First-principles data

crystal	symmetry	system	theory	remark	result
Co4Pd5In	P4/mmm	-	HSE06	doubtful: the cell isn't fully relaxed	ΔHf -0.37 eV atom⁻¹
MnFe9CoPt intermetallic	I4/mmm	I4/mmm site ordering, fraction of unlike pairs = 0%	r²SCAN	-	ΔHf -0.09 eV atom⁻¹
Ti4RuRh intermetallic	P4/mmm	-	MS-B86bl	doubtful: the cell isn't fully relaxed	near-Fermi-level density of states (DOS, window half-width ≈ 0.2 eV) 0.735 states/eV per atom
Ti5CuAl4 intermetallic	P4/mmm	-	r²SCAN	-	ΔHf -0.38 eV atom⁻¹
C8H4N2Se2	P2_1/c	external pressure of 1.5 GPa	HSE06+D3	without LO-TO splitting	top zone-centre optical mode 3235 cm-1
strontium indium phosphide (Sr4In2P)	I4_1/amd	-	r²SCAN	-	ρ 3.862 g cm⁻³; nearest-neighbor distance averaged over all atoms 3.071 Å; unit-cell parameter a 5.704 Å; lattice constant c 32.31 Å; mean P-site bond distance (CN = 6) 2.873 Å
Cd6SSeTe4	P3m1	-	MACE-MPA-0 (machine-learned potential)	-	average volume per atom 33.9 A^3/atom
Na2LiMnH6	P-3m1	-	WC	-	net magnetization 0.20 Bohr magnetons per atom
Rb2MnBr4	Fmmm	-	BLYP	-	computed band gap 2.13 eV
neptunium triiodide	P6_3/m	-	SevenNet-0+D3(BJ) (machine-learned potential)	without LO-TO splitting	top zone-centre optical mode 114 cm-1
Ti8SiGeC4S2	Imm2	-	TPSS	-	near-Fermi-level density of states (DOS, window half-width ≈ 0.4 eV) 0.371 states/eV per atom
La2PdZnP2O2	P-4m2	-	TM	-	average volume per atom 17.3 A^3/atom
InAl4PAs4	R3m	-	PBEsol	-	CBM effective mass 0.34 m_0
Cr2Te2BrI	Pmm2	in the ferromagnetic phase	rev-vdW-DF2	-	ΔHf -0.44 eV atom⁻¹
Co3PtCu4 intermetallic	P2/m	+1.6% isotropic strain within the (001) plane	PET-OMat-S (machine-learned potential)	-	average volume per atom 12.2 A^3/atom
CsO2Cl	Cmcm	(100) in-plane biaxial strain of +3%, no out-of-plane cell relaxation	mTASK	-	CBM effective mass 1.25 m_0
cesium sodium mercury antimonide (Cs2Na2HgSb2)	R-3m	-	HSE06	-	CBM effective mass 0.27 m_0
ZrCrIr6 intermetallic	P4/mmm	-	LDA	-	net magnetization 0.05 Bohr magnetons per atom
Sn4STe3	R3m	-	PBEsol	-	average volume per atom 30.1 A^3/atom
CdBe4S3Te2	Imm2	-	TPSSh	-	computed band gap 1.53 eV
L12 Ni3Sn	Pm-3m	under uniaxial strain of -2.4% in the [001] direction	PBEsol	-	average band velocity magnitude at EF 1.574 10⁵ m/s; energy relative to the unstrained structure 3.864 meV/atom; uniaxial stress (tension positive) -4.079 GPa
cesium yttrium thallium telluride (CsY2TlTe4)	P-6m2	-	PBEsol	-	ΔHf -1.21 eV atom⁻¹
IrNi5 intermetallic	Cmmm	-	SevenNet-0 (machine-learned potential)	-	average volume per atom 11.5 A^3/atom
Ba2PdAu3Ga4 intermetallic	P-4m2	-	HSE06	-	bulk elastic modulus 64 GPa